At the r2SCAN level, Ta at an interstitial site (Ta$_{i}$) in α-CaF$_2$ (remark: this charge state isn't settled) shows a distance from the Ta atom to its nearest neighbour, F (charge +5) of 1.99 Å, a distance from the Ta atom to its nearest neighbour, F (charge +4) of 2.04 Å, a distance from the Ta atom to its nearest neighbour, F (charge +3) of 2.16 Å, a distance from the Ta atom to its nearest neighbour, F (charge +2) of 2.22 Å, a distance from the Ta atom to its nearest neighbour, F (charge +1) of 2.28 Å and a distance from the Ta atom to its nearest neighbour, F (charge 0) of 2.10 Å.

According to r2SCAN, Ta at an interstitial site (Ta$_{i}$) in α-AlF$_3$ in R-3c has a distance from the Ta atom to its nearest neighbour, F (charge -2) of 2.08 Å.